With GGA-PBE, we obtain for PtNiAgCu5 in Pmm2 (+1.5% uniaxial strain along [001], other dimensions held) a calculated energy band gap of 0.0 eV. Calculations on delta-MoN in P63mc (-1% biaxial strain in the (0001) plane) with GGA-PBEsol yield a (0001) out-of-plane strain of 0.605 %. With RPBE, we obtain for titanium nitride (TiN) an electronic DOS in a window of about ±0.2 eV centered on the Fermi energy of 0.435 states/eV per atom and a mean Fermi speed of 6.917 10⁵ m/s. With DFT-LDA, we obtain for rutile TiO₂ in P4₂/mnm a stiffness matrix element C44 of 123.9 GPa and a Voigt-Reuss-Hill Poisson ratio ν_VRH of 0.302. Measurements on it find a C44 of 125 GPa (rutile, single crystal, 293 K) and a Poisson's ratio of 0.28 (rutile). Calculations on ordered BaZr₀.₅Ti₀.₅O₃ in Amm2 (sheared by +3.38% between the [010] and [100] axes) with PBE+U yield a CBM effective mass of 0.68 m_0. Calculations on tin lead silicide (SnPbSi₆) in P4̄2m with GGA-PBE yield a frequency of the lowest Γ-point optical mode (negative values denote imaginary frequencies) of 58.62 cm⁻¹. Calculations on KBiHf2O6 in Amm2 (at 5 GPa) with GGA-PBEsol yield a maximum first-shell Hf–neighbour separation r_max of 2.107 Å and a (V − V0)/V0 of -3.067 %. With GGA-PBE, we obtain for titanium tin sulfide (TiSnS₄) in Imma (-0.75% biaxial strain parallel to (100)) a cell volume per atom of 22 Å3/atom. With GGA-PBE, we obtain for rubidium copper telluride (RbCuTe) in P4/nmm (+0.5% biaxial strain parallel to (001)) a frequency of the lowest Γ-point optical mode (negative values denote imaginary frequencies) of -25.50 cm⁻¹. With PBE+rVV10L, we obtain for PbSi₅C₆ in P3m1 (remark: doubtful: it includes the strain energy of another functional's geometry) an E_form of 0.2 eV/atom. With SCAN, we obtain for molybdenum cobalt nickel silicide (Mo₂CoNiSi₈) in P2/m (at p = 12 GPa) a cell volume per atom of 13 Å3/atom. Calculations on rubidium lanthanum molybdenum oxide (RbLaMoO₅) in P4/nmm (at p = 3 GPa) with GGA-PBEsol yield a calculated energy band gap of 3.0 eV. Calculations on ordered CdS₀.₄Se₀.₄Te₀.₂ in I4̄m2 (+1.5% biaxial strain parallel to (100)) with Stillinger-Weber (force field) yield a cell volume per atom of 28 Å3/atom. With GGA-PBEsol, we obtain for scandium indium aluminum nitride (Sc₃InAl₂N₆) in P3m1 an a of 3.092 Å, a lattice parameter c of 15.15 Å, a theoretical density of 5.134 g cm⁻³, an average nearest-neighbour interatomic distance of 2.167 Å, a shortest Sc nearest-neighbour distance of 2.189 Å and a maximum first-shell Sc–neighbour separation r_max of 2.214 Å. Calculations on In₂AlP₂As in P3m1 (at p = 0.5 GPa) with HSE06@PBE yield a calculated lowest direct bandgap of 1.559 eV. With PET-OMat-S+D3(BJ) (machine-learned potential), we obtain for BaMg₂PAs in P4mm a stiffness matrix element C11 of 81.78 GPa, a stiffness matrix element C12 of 11.70 GPa, a stiffness matrix element C13 of 31.23 GPa, a stiffness matrix element C33 of 60.20 GPa and a stiffness matrix element C44 of -17.92 GPa.